First-principles data

formula, symmetry, system, method, remark, ²⁹Si HFC Axx (principal value of smallest magnitude) [MHz], intermediate-magnitude principal value of the ²⁹Si hyperfine tensor [MHz], largest-magnitude principal value of the ²⁹Si hyperfine tensor [MHz]
4H-SiC, -, "Rh_{i}, 4H polytype, charge +1, spin 1, about C3v symmetry, nucleus: Si with 4 C at 1.85 to 1.88 Å, 4.0 Å from the atom with the most spin, mean of 3 alike", HSE, the ground state is unsure; the isotropic part lacks core polarization, -25.8, -25.9, -35.9
alpha-quartz SiO2, P3221, "Ga on Si's site next to Mg on Si's site, charge 0, spin 1/2, about C1 symmetry, nucleus: Si with 4 O at 1.56 to 1.64 Å, 3.96 Å from the atom with the most spin", HSE, the isotropic part lacks core polarization, 0.03, 0.13, -0.66
HfSiO4, I41/amd, "Al on Si's site next to Y on Hf's site, charge -1, spin 1/2, about Cs symmetry, nucleus: Si with 4 O at 1.62 to 1.63 Å, 3.49 Å from the atom with the most spin, mean of 2 alike", HSE, the isotropic part lacks core polarization, 0.54, 1.50, 1.59
beta-Si3N4, -, "C_{N}-Mg_{Si} complex, charge 0, spin 1/2, on the N site with 3 Si at a mean 1.73 Å, about C1 symmetry, nucleus: Si with 3 N at 1.71 to 1.73 Å and 1 C at 1.91 Å, 1.91 Å from the atom with the most spin, the lower in isotropic coupling's size of 2 such", HSE, the isotropic part lacks core polarization, 12.0, 17.2, 19.3
Si, -, "W_{Si}, charge -1, spin 1/2, about D2d symmetry, nucleus: Si with 4 Si at 2.35 to 2.36 Å, 7.71 Å from the atom with the most spin, mean of 4 alike", HSE, the isotropic part lacks core polarization, -2.22, -2.36, -2.73
ordered Hf0.5Zr0.5O2, Pc, "Si_{Hf}-O_{i} complex, polar orthorhombic phase, Hf and Zr in alternate (001) planes, charge -1, spin 1/2, about C1 symmetry, nucleus: Si with 6 O at 1.74 to 2.01 Å, part of the defect, 1.75 Å from the atom with the most spin", HSE, this charge is never the stable one; the isotropic part lacks core polarization, 17.0, 19.7, 20.0
GaAs, -, "Si_{As}-Si_{As} complex, charge -1, spin 1/2, about C2v symmetry, nucleus: Si with 4 Ga at 2.38 to 2.44 Å, part of the defect and with the most spin, mean of 2 alike", HSE, probably depends on the cell's size; the isotropic part lacks core polarization, 11.3, 12.6, -50.1
zincblende Si0.5Ge0.5, -, "Ga_{Si}-Ga_{Si} complex, an ordered alloy, charge -1, spin 1/2, about C2v symmetry, nucleus: Si with 4 Ge at 2.40 Å, 6.05 Å from the atom with the most spin, mean of 2 alike", HSE, the cell is far too small for this state; the isotropic part lacks core polarization, -0.36, -0.78, -11.4